Simulation summary

the Pt-Li compound Pt5Li (space group P4/mmm) was studied in DFT-r2SCAN, where its volumetric mass density equals 18.46 g/cm³, its average distance from each atom to its closest neighbor equals 2.709 Å, its a-axis lattice constant equals 2.744 Å, its lattice constant c equals 11.74 Å and its Pt-site bond length averaged over the 12 nearest neighbours equals 2.763 Å.

wurtsalt ZrZnN2 was studied in DFT-r2SCAN, where its volumetric mass density equals 6.226 g/cm³, its average distance from each atom to its closest neighbor equals 2.038 Å, its a-axis lattice constant equals 3.281 Å, its lattice constant c equals 5.283 Å and its Zr-site bond length averaged over the 6 nearest neighbours equals 2.232 Å.

Within DFT-r2SCAN, the Nb-Ru-Bi compound NbRuBi (space group F-43m) is found to have a volumetric mass density of 10.84 g/cm³, an average distance from each atom to its closest neighbor of 2.716 Å, an a-axis lattice constant of 6.273 Å and a Bi-site bond length averaged over the 4 nearest neighbours of 2.716 Å.

Within DFT-r2SCAN, BaGa2SiN4 (space group I-42m) is found to have a volumetric mass density of 5.783 g/cm³, an average distance from each atom to its closest neighbor of 1.930 Å, an a-axis lattice constant of 5.149 Å, a lattice constant c of 7.818 Å and a Ba-site bond length averaged over the 4 nearest neighbours of 2.537 Å.

titanium zirconium tantalum nitride (TiZrTa2N4) (space group Pmm2) was studied in DFT-r2SCAN, where its volumetric mass density equals 10.81 g/cm³, its average distance from each atom to its closest neighbor equals 2.180 Å, its a-axis lattice constant equals 3.003 Å, its b-axis lattice constant equals 5.451 Å, its lattice constant c equals 5.227 Å and its Ti-site bond length averaged over the 6 nearest neighbours equals 2.209 Å.

Within r2SCAN+rVV10, HfTiSe3S (space group C2) is found to have a volumetric mass density of 5.945 g/cm³, an average distance from each atom to its closest neighbor of 2.531 Å, an a-axis lattice constant of 12.18 Å, a b-axis lattice constant of 7.251 Å, a lattice constant c of 6.264 Å and an interaxial angle β in the conventional cell of 90.00 deg.

Within DFT-r2SCAN, Cd4Se3S (space group Amm2) is found to have a volumetric mass density of 5.080 g/cm³, an average distance from each atom to its closest neighbor of 2.595 Å, an a-axis lattice constant of 4.327 Å, a b-axis lattice constant of 10.50 Å, a lattice constant c of 10.34 Å and a mean bond length at the S site for 4-fold coordination of 2.571 Å.

Within DFT-PBEsol, Ba2CaScSb2 (space group P-4m2) is found to have a volumetric mass density of 4.977 g/cm³, an average distance from each atom to its closest neighbor of 3.252 Å, a mean bond length at the Ca site for 8-fold coordination of 3.234 Å and a mean bond length at the Sc site for 8-fold coordination of 3.234 Å.

TaNb3As4 (space group C2) was studied in DFT-r2SCAN, where its volumetric mass density equals 8.993 g/cm³, its average distance from each atom to its closest neighbor equals 2.620 Å, its a-axis lattice constant equals 4.886 Å, its b-axis lattice constant equals 11.75 Å, its lattice constant c equals 4.886 Å and its interaxial angle β in the conventional cell equals 90.06 deg.

ZrNiCu (space group I4mm) was studied in DFT-r2SCAN, where its volumetric mass density equals 8.006 g/cm³, its average distance from each atom to its closest neighbor equals 2.645 Å, its a-axis lattice constant equals 3.301 Å, its lattice constant c equals 8.124 Å and its Zr-site bond length averaged over the 10 nearest neighbours equals 2.706 Å.

Within DFT-r2SCAN, copper gold tin antimonide (CuAu3Sn4Sb4) (space group P-43m) is found to have a volumetric mass density of 8.813 g/cm³, an average distance from each atom to its closest neighbor of 2.871 Å, an a-axis lattice constant of 6.728 Å, a mean bond length at the Au site for 8-fold coordination of 2.934 Å and a mean bond length at the Cu site for 8-fold coordination of 2.853 Å.

CuPt4 (space group Fmmm) was studied in DFT-r2SCAN, where its volumetric mass density equals 19.25 g/cm³, its average distance from each atom to its closest neighbor equals 2.688 Å and its mean bond length at the Cu site for 12-fold coordination equals 2.679 Å.

Ga5C3N (space group P63mc) was studied in DFT-r2SCAN, where its volumetric mass density equals 6.041 g/cm³, its average distance from each atom to its closest neighbor equals 1.970 Å, its a-axis lattice constant equals 3.334 Å, its lattice constant c equals 22.77 Å and its d_avg (Ga site to first-shell neighbours) equals 2.009 Å.

SnGe2Si2C (space group P1) was studied in DFT-r2SCAN, where its volumetric mass density equals 4.800 g/cm³, its average distance from each atom to its closest neighbor equals 2.121 Å, its a-axis lattice constant equals 6.523 Å, its b-axis lattice constant equals 6.529 Å, its lattice constant c equals 6.571 Å and its mean bond length at the Ge site for 2-fold coordination equals 2.311 Å.

Within DFT-HSE06, bismuth vanadate (space group C2/m) is found to have a volumetric mass density of 5.442 g/cm³, an average distance from each atom to its closest neighbor of 1.771 Å, an a-axis lattice constant of 10.78 Å, a b-axis lattice constant of 10.13 Å, a lattice constant c of 7.352 Å and an interaxial angle β in the conventional cell of 99.80 deg. Experimentally, BiVO4 (pucherite, Pbcn) has a density of 6.57 g/cm³.

Within DFT-r2SCAN, Mo3SiGe5 (space group C2) is found to have a volumetric mass density of 8.500 g/cm³, an average distance from each atom to its closest neighbor of 2.614 Å, an a-axis lattice constant of 4.764 Å, a b-axis lattice constant of 8.269 Å, a lattice constant c of 6.736 Å and an interaxial angle β in the conventional cell of 90.20 deg.

Within DFT-r2SCAN, the Au-Co-Ni compound Au10CoNi (space group I4/mmm) (remark: not the ground state) is found to have a volumetric mass density of 17.48 g/cm³, an average distance from each atom to its closest neighbor of 2.771 Å, an a-axis lattice constant of 4.056 Å, a lattice constant c of 24.09 Å and an Au-site bond length averaged over the 12 nearest neighbours of 2.885 Å.

niobium titanium silicide (NbTi3Si4) (space group Pm) was studied in DFT-r2SCAN, where its volumetric mass density equals 4.868 g/cm³, its average distance from each atom to its closest neighbor equals 2.481 Å, its a-axis lattice constant equals 5.007 Å, its b-axis lattice constant equals 3.655 Å, its lattice constant c equals 6.504 Å and its interaxial angle β in the conventional cell equals 90.01 deg.

Within DFT-r2SCAN, W3VSi2C6 (space group P3m1) is found to have a volumetric mass density of 8.605 g/cm³, an average distance from each atom to its closest neighbor of 1.947 Å, an a-axis lattice constant of 3.113 Å, a lattice constant c of 16.81 Å and a V-site bond length averaged over the 4 nearest neighbours of 1.955 Å.

the Sc-Ag-Al compound ScAgAl (space group Amm2) was studied in DFT-r2SCAN, where its volumetric mass density equals 5.294 g/cm³, its average distance from each atom to its closest neighbor equals 2.753 Å, its a-axis lattice constant equals 3.205 Å, its b-axis lattice constant equals 4.510 Å, its lattice constant c equals 7.805 Å and its Al-site bond length averaged over the 10 nearest neighbours equals 2.935 Å.

Within DFT-HSE06, MgPbSSe (space group C2/m) is found to have a volumetric mass density of 4.909 g/cm³, an average distance from each atom to its closest neighbor of 2.584 Å, an a-axis lattice constant of 14.93 Å, a b-axis lattice constant of 4.237 Å, a lattice constant c of 9.025 Å and an interaxial angle β in the conventional cell of 125.7 deg.

Within DFT-r2SCAN, barium sulfide (space group P63/mmc) is found to have a volumetric mass density of 4.316 g/cm³, an average distance from each atom to its closest neighbor of 3.198 Å, an a-axis lattice constant of 4.402 Å, a lattice constant c of 7.767 Å and a S-site bond length averaged over the 6 nearest neighbours of 3.198 Å. In the lab, BaS (Fm-3m) shows a density of 4.36 g/cm³.

the Pd-Au-Zn compound PdAu2Zn (space group P4mm) was studied in DFT-r2SCAN, where its volumetric mass density equals 14.86 g/cm³, its average distance from each atom to its closest neighbor equals 2.681 Å and its Pd-site bond length averaged over the 12 nearest neighbours equals 2.794 Å.

the Al-Zr-Zn compound AlZrZn2 (space group P4/mmm) was studied in DFT-r2SCAN, where its volumetric mass density equals 6.248 g/cm³, its average distance from each atom to its closest neighbor equals 2.726 Å, its a-axis lattice constant equals 3.111 Å, its lattice constant c equals 6.836 Å and its Al-site bond length averaged over the 12 nearest neighbours equals 2.811 Å.